Calculated properties

With transition-state theory on HSE06-D3(BJ)//r2SCAN+rVV10, we obtain for the reaction [C5H13O2Si]* + Ru(tmm)(CO)3 → [C5H13O2Si]Ru(tmm)(CO)2* + CO (Ru(tmm)(CO)3 = tricarbonyl(trimethylenemethane)ruthenium) at a full inhibitor layer of trimethoxy(propyl)silane (bound by Si(nPr)(OMe)3 + H* → SiC5H13O2* + CH4O; 2.8 per nm²) on a-SiO2 (4.1 OH/nm²) (in-plane cell area 1.45 nm², pressure of the gas 10 Pa) (remark: not checked against measurements; one patch of a glass that a learned potential made; the separated products may be too high; the slab has a lower form; with estimated vibrations) a k_B T² d ln k_des/dT for the gaseous product at 250 °C of 0.18 eV and a log10 of the first-order rate constant for desorption of the gaseous product in s⁻¹ at 250 °C of 11.7. With transition-state theory on r2SCAN+rVV10, we obtain for the reaction C2F3O2* + H2O → CF3COOH + OH* at a full inhibitor layer of CF3COOH (bound by CF3COOH + NH2* → C2O2F3* + NH3; 3.4 per nm²) on amorphous Si3N4 with 4.3 NH2 and 4.3 NH per nm² (1.16 nm² cell, gas at 10 Pa) (remark: this method missed its lab check on layers' densities and losses; its edge-sharing tetrahedra may be unusually reactive; one patch of a glass that a learned potential made; the slab has a lower form) a k_B T² d ln k_des/dT for the gaseous product at 250 °C of 0.72 eV, a log10 of the frequency factor for desorption of the gaseous product in s⁻¹ at 250 °C of 16.9 and a log10 of the first-order rate constant for desorption of the gaseous product in s⁻¹ at 250 °C of 9.9. With transition-state theory on optB88-vdW//r2SCAN+rVV10, we obtain for the reaction OH* + Hthd → thd* + H2O (Hthd = 2,2,6,6-tetramethyl-3,5-heptanedione (enol)) on a-HfO2 (6.7 OH/nm²) (in-plane cell area 2.39 nm², pressure of the gas 10 Pa) (remark: not checked against measurements; one patch of a glass that a learned potential made; other bonds change too; with estimated vibrations) a k_B T² d ln k_des/dT for the gaseous product at 250 °C of 0.80 eV and a log10 of the first-order rate constant for desorption of the gaseous product in s⁻¹ at 250 °C of 8.0.